| formula | case | theory | remark | result |
|---|---|---|---|---|
| Si–O bond cleavage in Si(OH)₃-OH by HF with H₃O⁺ in aqueous solution | 1 M pre-complexed etchant, +3 explicit H2O, associative route | ωB97M-V/C-PCM//B3LYP-D4 | this method missed its lab check | relative Gibbs energy of the pre-reactive complex (25 °C, separated reactants as zero) 24.9 kJ/mol; free energy of activation from the separated reactants to the first transition state at 25 °C (Si–F bond formation with 3 hydrogen transfers) 66.6 kJ/mol; Gibbs energy of the addition intermediate at 25 °C measured from the isolated reactants 15.7 kJ/mol; Gibbs free energy of TS2 (Si–O bond cleavage) relative to the separated reactants at 25 °C 19.2 kJ/mol; ΔG(separated reactants → product complex) at 25 °C -7.0 kJ/mol |
| gaseous Ta(OH)2 | name: dihydroxotantalum | binary-encounter-Bethe (BEB) theory on Hartree-Fock orbitals with an ωB97M-V threshold | not checked against measurements; Hartree-Fock's electronic state may differ from DFT's; a ground state's spin is unsure | maximum total EI cross section 8.96 Å²; electron energy at the ionization cross section maximum 74 eV |
| clean GaSb(110) | reaction Al (adatom) + Ga (top layer) → Al (top layer) + Ga (adatom) (an adatom's exchange into the top layer), 1.58 nm² cell | r2SCAN+rVV10 | not checked against measurements; its electronic state is in doubt | activation energy 0.76 eV; ΔE‡_rev (referenced to an intermediate) 1.11 eV |
| amorphous phase of In-Ga-Zn-O with 4:1:1 cation stoichiometry | hydroxyl's O at an O vacancy holding two H (charge +2) | HSE06 on r2SCAN geometries | such values missed their lab check; a learned potential made the glass; some sites include a lasting rearrangement of the glass | average magnitude of C_Q = e²qQ/h for ¹⁷O across 4 sites 5.17 MHz; smallest absolute ¹⁷O NQCC (C_Q) of 4 oxygen sites 3.21 MHz; maximum absolute nuclear quadrupole coupling constant C_Q of oxygen-17 among 4 sites 6.11 MHz; ¹⁷O NQCC (C_Q) magnitude scatter (1σ, N = 4 sites) 1.32 MHz |
| elementary step MoCl₄* + Al* → MoCl₃* + AlCl* on Mo(111) | - | harmonic transition-state theory on RPBE//rev-vdW-DF2 | only an estimate, as no saddle converged | log10(k_f/s⁻¹) at 200 °C, per site at unit coverages 7.0; log10(k_f/s⁻¹) at 300 °C, per site at unit coverages 8.2; log10(k_f/s⁻¹) at 400 °C, per site at unit coverages 9.0; log10 of the reverse reaction rate per site in s⁻¹ at unit coverages and 300 °C -9.9 |
| CH₃N(CH)CH₃ adsorbed on δ-Ni₂Si(100) (b < a < c setting) with Ni termination | - | RPBE//rev-vdW-DF2 | the same calculation in rev-vdW-DF2 missed its lab check | formation energy E_f with respect to gaseous CH₄, NH₃ and H₂ 3.75 eV |
| gaseous W(OH)2 | name: dihydroxotungsten | binary-encounter-Bethe (BEB) theory on Hartree-Fock orbitals with an ωB97M-V threshold | not checked against measurements; Hartree-Fock's electronic state may differ from DFT's; a ground state's spin is unsure | maximum total EI cross section 8.87 Å²; electron energy at the ionization cross section maximum 76 eV |
| bare W(110) | reaction Hf(NMe2)4 → C8H23HfN4* + H* (by C-H scission; Hf(NMe2)4 = tetrakis(dimethylamido)hafnium) at a full inhibitor layer of p-toluidine (bound by toluidine → C7H8N* + ½ H2; 2.0 per nm²), less one molecule per cell,, 1.48 nm² cell, gas at 10 Pa | transition-state theory on optB88-vdW//r2SCAN+rVV10 | not checked against measurements; with estimated vibrations | k_B T² d ln k/dT for the reaction from the adsorbed state at 250 °C 0.41 eV; log10 of the surface reaction rate constant relative to the adsorbed state, k in s⁻¹, T = 250 °C 9.1; log10 of the back-reaction rate constant in s⁻¹ at 250 °C -0.3; log10 of the reactive sticking probability at 250 °C -5.5 |